Calculated properties

r²SCAN+D3(BJ) run on SnGeSi [P3m1, trigonal], neutral Ge_{Si} (next to 3 Ge and 1 Sn), supercell of 24 atoms (remark: doubtful) finished: mean density of states in a window of roughly ±0.4 eV centred on E_F = 0.047 states/eV per atom
PW91 run on RuHfSr₂O₆ [I4/m, tetragonal] finished: mean density of states in a window of roughly ±0.4 eV centred on E_F = 0.286 states/eV per atom, degree of spin polarisation around E_F = -74.88 %, largest atomic spin magnetic moment = 1.364 Bohr magnetons
r²SCAN run on TiTaSi4 [Amm2], Ge substituting for Si (site 3 of 4), 5% Ge finished: mean density of states in a window of roughly ±0.4 eV centred on E_F = 0.381 states/eV per atom
rev-vdW-DF2 run on MoTaS₄ [P6̄m2, hexagonal] finished: mean density of states in a window of roughly ±0.4 eV centred on E_F = 0.335 states/eV per atom